Simulation summary

BaSiTeO6 (space group P312); HSE; calculated bandgap 5.3 eV
tetragonal Cs$_{2}$PbCuF$_{6}$ (space group I4/mmm); r2SCAN+U; calculated bandgap 2.1 eV
trigonal Rb$_{3}$PbNp$_{2}$O$_{9}$ (space group P$\bar{3}$m1); HSE; calculated bandgap 1.0 eV
orthorhombic FrAu (space group Cmcm); r²SCAN; calculated bandgap 0.0 eV
cubic Ca$_{6}$InO$_{8}$ (space group Fm$\bar{3}$m); HSE; calculated bandgap 0.0 eV
monoclinic KLuSiS$_{4}$ (space group P2$_{1}$); HSE; calculated bandgap 4.0 eV
monoclinic CuReCl$_{6}$ (space group C2/m); r2SCAN+rVV10; calculated bandgap 0.0 eV
monoclinic KPuBr$_{5}$ (space group C2/c); HSE; calculated bandgap 2.0 eV
cubic KNaTlSb (space group F$\bar{4}$3m); HSE; calculated bandgap 0.3 eV
trigonal RbZnCrCl$_{6}$ (space group P312); HSE; calculated bandgap 4.2 eV
orthorhombic Nb$_{5}$Au (space group Cmmm); r²SCAN; calculated bandgap 0.0 eV
CaEuSb (space group I4/mmm); HSE; calculated bandgap 0.3 eV